First-principles data

| Formula | Symmetry | System | Functional | Remark | Result |
|---|---|---|---|---|---|
| Ca3P4 | Fdd2, no. 43 | - | r²SCAN | signs depend on the cell's orientation | electronic contribution to the electro-optic coefficient r51 -0.67 pm/V; electronic contribution to the electro-optic coefficient r33 -0.11 pm/V; electronic contribution to the electro-optic coefficient r13 -0.51 pm/V; electronic contribution to the electro-optic coefficient r23 1.50 pm/V; electronic contribution to the electro-optic coefficient r42 1.60 pm/V |
| ordered Hf0.25Zr0.75O2 | P-1, no. 2 | evaluated at temperature T = 300 K | r²SCAN | - | phonon frequency below which 50% of the heat is carried 74 cm⁻¹; phonon frequency below which 90% of the heat is carried 276 cm⁻¹ |
| AgAuS3Te | P21/m, no. 11 | - | r²SCAN | - | one-dimensional rms displacement of Ag atoms at 0 K 0.052 Å; one-dimensional rms displacement of Au atoms at 0 K 0.034 Å; one-dimensional rms displacement of Te atoms at 0 K 0.041 Å; one-dimensional rms displacement of S atoms at 0 K 0.053 Å |
| LaFeF6 | Fm-3m | - | r2SCAN+U | has imaginary modes; without LO-TO splitting | highest-frequency Γ mode without LO–TO splitting 608 cm⁻¹ |
| Ge12Ni19 | C2, no. 5 | - | r²SCAN | - | one-dimensional rms displacement of Ni atoms at 0 K 0.044 Å; one-dimensional rms displacement of Ge atoms at 0 K 0.041 Å |
| ruarsite (RuAsS) | P21/c | - | r²SCAN | - | one-dimensional rms displacement of Ru atoms at 298 K 0.049 Å; one-dimensional rms displacement of As atoms at 298 K 0.058 Å; one-dimensional rms displacement of S atoms at 298 K 0.058 Å |
| chondrodite (F2Mg5O8Si2) | - | - | r²SCAN | - | rms displacement of Mg along the a axis at 298 K 0.072 Å; rms displacement u_rms of Mg along [010] at T = 298 K 0.072 Å; Mg c-axis RMS displacement at 298 K 0.072 Å; rms displacement of Si along the a axis at 298 K 0.062 Å; rms displacement u_rms of Si along [010] at T = 298 K 0.053 Å; Si c-axis RMS displacement at 298 K 0.063 Å |
| MnS5Sr2Zr | Cmc21, no. 36 | - | r2SCAN and PBEsol+U | signs depend on the cell's orientation | piezoelectric tensor component e15 0.29 C/m²; piezoelectric tensor component e24 0.10 C/m²; piezoelectric tensor component e31 0.27 C/m²; piezoelectric tensor component e32 0.45 C/m²; piezoelectric tensor component e33 0.95 C/m² |